| Compound | System | Theory | Remark | Cd-Se Wiberg bond order (bond to the leaving group) | IAO partial charge of the central Cd [e] | Intrinsic atomic orbital (IAO) charge of the departing selenium [e] |
|---|---|---|---|---|---|---|
| Int-1 in the solution-phase oxidation of the Cd-Se bond in the CdSe model Cd(OH)(H2O)2-SeH by Br2 in water | 3 further explicit waters, etchant at 1 mol/L, multistep oxidation; at this point: with the bond whole and no new group other than water on the metal | ωB97M-V/SMD//B3LYP-D4 | a structure keeps a stray imaginary mode | 0.17 | 1.53 | -0.02 |